## K₂HgTe₂ [C2/m], (010)-oriented surface, 10.6 Å slab
DFT-HSE06 results
calculated minimum direct band gap: 2.502 eV

## Hg₂Zn₃Se₂Te₃ [R3m], (112̄0)-oriented surface, 8.6 Å slab
DFT-HSE06 results
calculated minimum direct band gap: 1.808 eV

## SiN2 [Pa-3], (001) surface, 4.4 Å film
WC results
calculated minimum direct band gap: 2.935 eV

## Li2O [P42/mnm]
GW (G₀W₀@r2SCAN) results
calculated minimum direct band gap: 5.726 eV

## TiSnPtSe₆ [P312], 2D slab, 2 ML
DFT-HSE06 results
calculated minimum direct band gap: 1.352 eV

## ordered GaSe₀.₇₅S₀.₂₅ [Pmc2₁], 2D slab, 1-layer
rVV10 results
calculated minimum direct band gap: 1.845 eV

## BaPdO₃ [P6₃mc], (101̄0)-oriented surface, 4.9 Å slab
HISS results
calculated minimum direct band gap: 4.309 eV

## rhombohedral Bi2Te3 [R-3m], sheet, 3 layers
r2SCAN+rVV10 results
calculated minimum direct band gap: 0.792 eV
measured: bulk Bi2Te3 (R-3m): smallest direct gap = 0.18 eV

## TiSnS₃Se [Pm], 2D slab, 1-layer
HISS results
remark: doubtful: the step to a band edge, which was taken from another method's bands, may not hold here
calculated minimum direct band gap: 1.624 eV

## IrSiTe [P21/c], (010) surface, 12.5 Å film
DFT (LDA) results
calculated minimum direct band gap: 0.280 eV

## Ca₆S₅ [C2/m], (010)-oriented surface, 11.9 Å slab
HISS results
calculated minimum direct band gap: 1.689 eV

## ZnSeF [C2], (100)-oriented surface, 6.8 Å slab
DFT-HSE06 results
calculated minimum direct band gap: 2.961 eV

## cesium dibromoiodide (CsIBr₂) [R3̄m]
HSE12 results
calculated minimum direct band gap: 3.684 eV

## GaAl₄N₂P₃ [I4̄m2]
DFT-HSE06 results
calculated minimum direct band gap: 0.627 eV

## InAl₃P₂Sb₂ [R3m], (112̄0)-oriented surface, 8.4 Å slab
DFT-HSE06 results
calculated minimum direct band gap: 1.905 eV

## cesium lead bromide (CsPbBr₃) [Cmcm], (100)-oriented surface, 4.5 Å slab
DFT (LDA) results
calculated minimum direct band gap: 3.002 eV

## RbSb [P2₁2₁2₁]
DFT-HSE06 results
calculated minimum direct band gap: 1.088 eV
measured: band gap = 0.88 eV

## Hg3STe2 [Cmc21], (010) surface, 3.8 Å film
HISS results
calculated minimum direct band gap: 1.923 eV

## B₂NP [Pmc2₁], (110)-oriented surface, 7.5 Å slab
DFT-HSE06 results
calculated minimum direct band gap: 2.409 eV

## Sn₂ZnO₃ [Pmmn]
optB86b-vdW results
calculated minimum direct band gap: 1.524 eV

## Cs₂Te₃ [Immm], (100)-oriented surface, 4.4 Å slab
DFT-HSE06 results
calculated minimum direct band gap: 1.795 eV

## matlockite-type BaFI [P4/nmm], (100) surface, 11.5 Å film
DFT-HSE06 results
calculated minimum direct band gap: 4.507 eV

## ordered ZnSe₀.₅Te₀.₅ [Cm]
DFT (LDA) results
calculated minimum direct band gap: 0.789 eV
measured: ZnSe0.5Te0.5 (alloy, F-43m): band gap = 2.12 eV

## La₂Pt₂SbP [P3m1], (112̄0)-oriented surface, 4.4 Å slab
DFT-HSE06 results
calculated minimum direct band gap: 0.697 eV